| Compound | Case | Theory | Remark | Total cross section for ionization by electron impact at 50 eV [Å²] | Total cross section for ionization by electron impact at 70 eV [Å²] | Total cross section for ionization by electron impact at 100 eV [Å²] | Total cross section for ionization by electron impact at 200 eV [Å²] | Total cross section for ionization by electron impact at 500 eV [Å²] | Total cross section for ionization by electron impact at 1000 eV [Å²] |
|---|---|---|---|---|---|---|---|---|---|
| gaseous Ni(CO)2(NMe3) | name: dicarbonyl(trimethylamine)nickel | binary-encounter-Bethe (BEB) theory on G0W0 levels//ωB97X-D3(BJ) | not checked against measurements | 20.1 | 22.0 | 22.3 | 19.1 | 12.2 | 7.67 |
| gaseous SnMe3(NEt2) | name: (diethylamido)trimethyltin | binary-encounter-Bethe (BEB) theory on G0W0 levels//ωB97X-D3(BJ) | not checked against measurements | 27.6 | 28.8 | 27.6 | 21.4 | 12.3 | 7.41 |